Si(100)-(2×1), with one Br on each dimer atom, one impact of a neutral 50 eV Ar atom, incident at 30° from the normal, on a line that passes 1.79 Å from Br 2.1 Å above the top and 1.40 Å from Si at the top, slab at 0 K, at the moment of the greatest force on the projectile by PBEsol on r²SCAN geometries (remark: not checked against measurements; one trajectory, not a mean) => potential energy relative to the slab at rest and the projectile at infinity 23.80 eV
a-SiO2 bearing 4.1 Si–CH3 groups per nm², one impact of a neutral 25 eV H atom, incident along the normal, aimed at a point 0.1 Å from the highest Si atom, on a line that passes 1.28 Å from H 1.7 Å above the top and 1.40 Å from C 0.8 Å above the top, slab at 0 K, at the moment of the greatest force on the projectile by PBEsol on r²SCAN geometries (remark: not checked against measurements; the pseudopotentials make the closest collision's repulsion too low; one trajectory, not a mean; a learned potential made the glass) => potential energy relative to the slab at rest and the projectile at infinity 23.27 eV
pristine Mo(110), one impact of a neutral 75 eV Ar atom, incident along the normal, aimed at a point 0.1 Å from the highest Mo atom, on a line that passes 0.10 Å from Mo at the top and 1.47 Å from Mo 2.1 Å below the top, slab at 0 K, at the moment of the greatest force on the projectile by RPBE on r²SCAN geometries (remark: not checked against measurements; one trajectory, not a mean) => potential energy relative to the slab at rest and the projectile at infinity 54.78 eV